diffusion of the pair of substitutional B and a vacancy on Si sites along the coincidence interface of tetragonal MoSi2(110) with Ta-terminated WC-type TaN(0001) (commensurate 4:9 interface supercell, rotated 0.1°, TaN strained 2.8%/2.5%) was studied in DFT (r2SCAN) (remark: this method missed its lab check; an idealized interface), where its energy of the defect at the boundary minus that of the same defect in bulk MoSi2 equals -2.62 eV. Within optB88-vdW//rev-vdW-DF2, the reaction Rh(CH3)(PF3)2* → Rh(PF3)2* + CH3* on Rh(100) (remark: the same calculation in rev-vdW-DF2 missed its lab check; a bond is so stretched that an adsorbate may be little more than its pieces; the barrier may be far too high, as the path may not begin at the reactant's lowest pose) is found to have a forward activation barrier from the adsorbed reactant of 0.34 eV. Within r2SCAN + a Boltzmann size-effect model, AlLu2Ni2 (space group No. 71) ((011) surface orientation, [100] transport direction, no grain boundaries, purely diffuse surface scattering) (remark: not checked against measurements; its bulk resistivity comes from a calculation that missed its lab check) is found to have a 295 K resistivity of a square nanowire, 5 nm × 5 nm cross-section of 19.5 μΩ-cm, a 295 K resistivity of a square nanowire, 10 nm × 10 nm cross-section of 15.0 μΩ-cm and a 295 K resistivity of a square nanowire, 20 nm × 20 nm cross-section of 12.7 μΩ-cm. Within r2SCAN+rVV10, initially bare α-Al2O3(1-102), after replacing 0.8 O per nm² by S (1.22 nm² cell) is found to have an avg. Bader partial charge prior to modification, surface Al binding 1 added S of 2.58 e, a q_Al from Bader analysis, averaged over surface Al with 1 bonded added S, after modification of 2.53 e, a d_bb(Al–O), mean over intact back bonds, before modification, surface Al bonded to 1 added S of 1.887 Å and a final mean length of surviving Al–O back bonds at surface Al coordinated by 1 added S of 1.894 Å. gaseous HCOOH (name: formic acid) was studied in binary-encounter-Bethe (BEB) theory on G0W0 levels//ωB97X-D3(BJ) (remark: not checked against measurements), where its electron energy at which the ionization cross section peaks equals 95 eV. gaseous AuO (name: gold monoxide) was studied in G0W0@ωB97X-D3(BJ)//ωB97X-D3(BJ) (remark: not checked against measurements), where its electron binding energy of occupied level 7, numbered downward from the highest with degenerate levels taken together equals 12.6 eV, its electron binding energy of occupied level 8, numbered downward from the highest with degenerate levels taken together equals 13.4 eV, its electron binding energy of occupied level 9, numbered downward from the highest with degenerate levels taken together equals 13.6 eV, its electron binding energy of occupied level 10, numbered downward from the highest with degenerate levels taken together equals 14.3 eV, its electron binding energy of occupied level 11, numbered downward from the highest with degenerate levels taken together equals 26.9 eV and its electron binding energy of occupied level 12, numbered downward from the highest with degenerate levels taken together equals 29.1 eV. Within DFT-PBEsol, the band of the skeletal bend at C bonded to O and Ru (mixed with the skeletal bend at Ru bonded to seven C and O; skeletal bend at CH bonded to two C and Ru; the highest in wavenumber of 3 such; 2 modes per cell) at the reacting site before the step O-Ru(C5H5)(CO)2* + H2O → O-Ru(OH)(CO)2* + CpH (earlier: RuCpEt(CO)2 binds at O-H and loses Et as C2H6) on α-cristobalite SiO2(101) with 4.9 single silanols per nm² (1.6 nm² cell) (remark: such values missed their lab check in r2SCAN+rVV10) is found to have an ω_harm (intensity-weighted mean) of 570 cm^-1. Within LAK with a full core hole on r2SCAN geometries, an O atom (neighbours In at 2.02 Å (which has 6 O), In at 2.07 Å (5 O), In at 2.14 Å (6 O)) in amorphous In-Ga-O with In:Ga = 2:1 (defect-free, melt-quenched sample 2, broadened by 1 eV, energy scale aligned to the experimental peak of ZnO) (remark: such values missed their lab check; a learned potential made the glass) is found to have an O K-edge onset energy (σ = 0.25 Mb) of 531.34 eV, a center of mass of the O K-edge XAS spectrum between 528 and 548 eV of 538.46 eV, an E_peak (O K-edge XAS, peak 1 of 3) of 532.7 eV, an O K-edge absorption peak energy (2nd of 3 peaks) of 536.9 eV and an E_peak (O K-edge absorption, peak 3 of 3) of 540.4 eV. Within DD-RSH-CAM, the Ni_{C} defect in CN4Si2 (space group No. 41) (remark: this charge state isn't settled) is found to have a nearest-neighbour distance d_NN of Ni (neighbour: N), charge -1 of 1.77 Å, an off-centre displacement of the Ni atom at charge -1 of 0.74 Å, a nearest-neighbour distance d_NN of Ni (neighbour: N), charge -2 of 1.72 Å, an off-centre displacement of the Ni atom at charge -2 of 0.71 Å, a nearest-neighbour distance d_NN of Ni (neighbour: N), charge -4 of 1.82 Å and an off-centre displacement of the Ni atom at charge -4 of 1.01 Å. Within r2SCAN+rVV10//rev-vdW-DF2, atomic hydrogen bound to Ir(211) in the presence of 2.2 preadsorbed Cp ligands per nm² (1.82 nm² of surface per periodic cell) (remark: the same calculation in rev-vdW-DF2 missed its lab check on clean surfaces) is found to have a formation energy relative to H2(g) of -0.69 eV. polar orthorhombic (Pca21) HfO2 with Ti on 6.25% of the cation sites ((001) film at 0% biaxial strain, one quasi-random Hf30Ti2O64 cell, uniform polarization reversal with oxygen crossing the cation planes, through Pbcm) was studied in HSE06 on r2SCAN+rVV10 geometries (remark: not checked against measurements), where its polarization switching barrier equals 183.6 meV per formula unit. the N_O defect in a-In-Ga-Zn-O with a cation ratio of In:Ga:Zn = 3:1:1 (threefold O site in the pristine host with Zn at 1.92 Å and In at 2.06 and 2.08 Å, E_F = E_C, ½N2 and ½O2 as references) was studied in HISS (remark: a learned potential made the glass; not checked against measurements, and a related check on crystals missed; one site in one model; includes a lasting rearrangement of the glass), where its formation energy at charge +1 equals 5.59 eV. Within HSE06 ΔSCF on r2SCAN geometries, P on Ge's site next to a vacancy of Ge in α-quartz GeO2 (space group P3121) (charge -1, atom: O with 1 P at 1.47 Å, 1.5 Å from the defect) (remark: such values missed their lab check) is found to have an O 1s core-electron binding energy shift (ΔCEBE) relative to the pristine lattice of -2.08 eV. Vacancy-mediated migration of Ge in CTi (space group No. 225) (substitutional on the C site, paired with V_C) was studied in PBEsol on r2SCAN geometries (remark: not checked against measurements), where its vacancy–solute binding energy, positive for attraction equals 0.09 eV. Within transition-state theory with Eckart tunneling on PW6B95-D3(BJ)//ωB97X-D3(BJ), the gas-phase protolysis TaBr2I3 + HI → TaBrI4 + HBr (remark: the same calculation in ωB97M-V missed its lab check on rates) is found to have a log10 k at 100 °C (high-pressure limit, k in cm³ molecule⁻¹ s⁻¹) of -16.4, a log10 k at 200 °C (high-pressure limit, k in cm³ molecule⁻¹ s⁻¹) of -15.8, a log10 k at 300 °C (high-pressure limit, k in cm³ molecule⁻¹ s⁻¹) of -15.3 and a log10 k at 400 °C (high-pressure limit, k in cm³ molecule⁻¹ s⁻¹) of -15.0. A surface Mg atom (bonded to H and 5 O; level with the adsorbate-free surface's top heavy atom) beside intact adsorbed SiH2(NEt2)2 on bare MgO (100) substrate (at a coverage of 0.57/nm²) was studied in r2SCAN ΔSCF on r2SCAN+rVV10 geometries (remark: its lab check passed, but had no case like this; its calibration, in a metal, may not carry over), where its binding energy E_b of the magnesium 2p3/2 level with respect to the vacuum level of the surface without adsorbates (calibrated to one measured line) equals 53.69 eV. Within harmonic transition-state theory on rev-vdW-DF2, the reaction Si2H6* → SiH3SiH2* + H* on Mo(321) precovered with 7.2 Cl per nm² (1.11 nm² cell) (remark: this method missed its lab check on clean surfaces' barriers; the layer rearranges into a higher form than its reference, and a lower one may exist; an adsorbed state may be short-lived; it may split as it lands) is found to have a 200 °C forward rate constant, log10(k/s⁻¹) of 11.9, a 300 °C forward rate constant, log10(k/s⁻¹) of 12.1 and a 400 °C forward rate constant, log10(k/s⁻¹) of 12.3. Within HSE06-D3(BJ) on r2SCAN+rVV10 geometries, an antiparallel bilayer made of MgCl2 lying on ZrS2, stacked midway between the AbC AcB and AbC BaC configurations (site letters run upward, cations lowercase and anions uppercase, layers constrained to equal in-plane lattice constants) (remark: not checked against measurements; sensitive to the layer spacing, which this method didn't relax) is found to have an E − E(AbC AcB) of 18.98 meV per unit cell. Within PBEsol on HSE06 geometries, the O_{i}-W_{Hf} associate in HfO4Zr (space group No. 7) (polar orthorhombic phase, Hf and Zr in alternate (001) planes, charge +1, spin 1/2, about C1 symmetry, nucleus: Zr with 8 O at 2.13 to 2.46 Å, 4.4 Å from the atom with the most spin) (remark: this charge is never the stable one) is found to have a Voronoi spin population of the atom of 0.016 electrons. Within r2SCAN+rVV10, (La, Sb) co-doped TiO2 in the α-PbO2 structure (1 La and 1 Sb on Ti sites per 16 f.u.) (space group P1, fully optimized lattice, most stable atomic arrangement found) (remark: not checked against measurements; the α-PbO2-type cell is partly reconstructed; the α-PbO2-type cell's phonons weren't tested) is found to have an average Ti bond length of 1.938 Å, an effective coordination number of Ti of 5.3, an average Sb bond length of 2.002 Å, an effective coordination number of Sb of 6, an average La bond length of 2.326 Å and an effective coordination number of La of 6.1. Within hybrid DFT (HSE06), As_Al near the Al2O3/cation-terminated In0.5Ga0.5As(001) interface (5.8 Å into the amorphous Al2O3 from interface 1, the upper cation-terminated (001) face of In0.5Ga0.5As against Al2O3, at a site bonded to 5 O) (remark: one site in one model; one charge is only metastable; includes a wider rearrangement of the stack; not converged with the cell's size; this method missed its lab check; includes rebonding) is found to have a ΔQ = (Σ m_i ΔR_i²)^½ between charge states +1 and 0 of 19.7 amu^½ Å. Within ωB97M-V/SMD//B3LYP-D4, OH⁻ attack, with N(CH3)4⁺, on the Si-Si bond of Si(OH)F-Si in water, at an edge site of a ten-atom Si cluster capped with H that models a Si(100) surface (associative mechanism, 3 additional explicit waters, preformed etchant complex at 1 mol/L) (remark: this method missed its lab check) is found to have a free energy of activation ΔG_act (25 °C, max. rise from reactants or any prior minimum) of 55.9 kJ/mol and a log10(k_Eyring/s⁻¹) per bond at 25 °C with 1 mol/L pre-associated etchant of 3.0. The reaction In(CH3)3(g) → In(CH3)2* + CH3* (dissociative adsorption; In(CH3)2 goes to the As atom and CH3 to the In atom) at a threefold atom at the trench's edge and the dimer atom that it bears (bare In and bare As) on clean InAs(001)-β2(2×4) (2.96 nm² cell) was studied in HSE06-D3(BJ)//r2SCAN+rVV10 (remark: not checked against measurements), where its reactant adsorption energy (negative if bound) equals -0.95 eV and its reaction energy from separated reactants to product equals -1.49 eV. Within DFT (r2SCAN), the 11 O atoms (those within 4 Å of the defect) at an O vacancy (charge +2; the missing O was bonded to 3 In; nearest metals In at 2.4 Å, In at 2.5 Å, Zn at 2.8 Å, In at 3.2 Å and In at 3.4 Å) in amorphous In-Zn oxide (In:Zn = 2:1) (remark: not checked against measurements; a learned potential made the glass; without the cell's charged background, about 0.2 eV higher per unit of positive charge) is found to have a mean initial-state ΔE_B(O 1s) relative to the same atoms with no defect of 0.23 eV. A surface N atom (bonded to 2 H, N and Al; donating an H bond to N; 0.2 Å below the adsorbate-free surface's top heavy atom; one of 2 alike) beside reacted ClF3 (split into ClF2 (with no bond to the surface) and F (on H)) on AlN(0001), with NH2 on three in four of the top Al atoms and NH3 on the rest (coverage 1.00 per nm²) was studied in r2SCAN ΔSCF on r2SCAN+rVV10 geometries (remark: its lab check passed, but had no case like this; the slab has an unscreened polarization field; other products may be lower), where its N 1s XPS shift due to final-state effects, measured from the substrate's own peak equals 0.88 eV. Within r2SCAN+rVV10, substitutional Fe on the Mo site next to Te vacancy in freestanding 2H-MoTe2 monolayer (remark: such values missed their lab check) is found to have a (2-/1-) charge transition level above the VBM of 1.50 eV, a (2-/1-) charge transition level below the CBM of -0.32 eV and a CTL (-1/-2) w.r.t. vacuum of -3.58 eV. Within a mean-field microkinetic model on optB88-vdW//rev-vdW-DF2 (worse than guessing on published processes), the thermal ALD cycle Ni(CO)4 → purge → SiH3N(CH3)2 → purge for NiSi2 on the Si-terminated (111) surface of NiSi2 (doses: 10 Pa for 2 s then 100 Pa for 10 s, with 5 s purges) (remark: this model missed its lab check; growth from the precursor alone may be false; the model has no sink for the precursor's carbon, so any that stays limits growth; unlimited, CVD-like growth from an endless supply of gas) is found to have a net Si gain per ALD cycle at a substrate temperature of 400 °C of 10 atoms/nm². Within DFT (LDA), nonpolar layered hexagonal Zn0.67Mg0.33O in which the layers are held flat, lithium substitutes for 8.33% of the cations and 4.17% of the oxygen sites are left empty to compensate (zero external stress, random alloy modelled by one Zn28Mg16Li4O46 SQS) (remark: not checked against measurements) is found to have an E − E_wz of 29.9 meV per formula unit. Within r2SCAN on r2SCAN+rVV10 geometries, one N2 molecule in a-SiOₓ (x = 1.5, Si44O66 model) (at one cell's bottleneck, in a ring of 6 Si and 6 O atoms, centred 2.18 Å from the nearest atom of the undisturbed glass, closest contact N to O 2.58 Å) (remark: not checked against measurements; the glass is a bond-switching model) is found to have a permeation activation energy E_P (maximum along the most favorable pathway through the glass, measured from the free gas) of 1.20 eV and a percolation barrier for diffusion through the glass, measured from the deepest site of 1.20 eV. Within ωB97M-V/SMD//B3LYP-D4, Si–O scission in SiO2 by F⁻(aq) with NH4⁺(aq) (cluster model: Si(OH)F2-OSi(OH)3) (associative mechanism, 3 additional explicit waters, preformed etchant complex at 1 mol/L) (remark: this method missed its lab check) is found to have an electronic energy of the reactant complex relative to the isolated reactants of -78.0 kJ/mol, an electronic energy of the Si–F bond-forming first transition state with respect to the separated reactants of -60.7 kJ/mol, a ΔE_elec of the first intermediate (adduct) vs. separated reactants of -104.1 kJ/mol, an electronic energy at the second saddle point (forming Si···O bond) with the separated reactants taken as zero of -69.4 kJ/mol, a ΔE_el(separated reactants → adduct IM2) of -86.7 kJ/mol and a ΔE(TS3) vs. separated reactants (3 H transfers) of -39.6 kJ/mol. Within rev-vdW-DF2, the band of the Mo-N stretch of N bonded to two C and Mo (mixed with the skeletal bend at Mo bonded to four N; the higher in wavenumber of 2 such; one mode per cell) at the reacting site after the step N-H* + Mo(NtBu)2(NMe2)2 → N-Mo(NtBu)2(NMe2)* + HNMe2 on β-Si3N4(0001) (NH2: 6.0 nm⁻², NH: 6.0 nm⁻²) (cell covering 1.5 square nanometres) (remark: such values missed their lab check in r2SCAN+rVV10; the product may have lower forms) is found to have a ν̃_harm of 565 cm^-1. Within CCSD(T)//ωB97X-D3(BJ), the gas-phase dissociative electron attachment e⁻ + ZrCl3(OEt) → ZrCl2(OEt)⁻ + Cl (remark: not checked against measurements) is found to have a 0 K thermochemical threshold energy of 3.98 eV.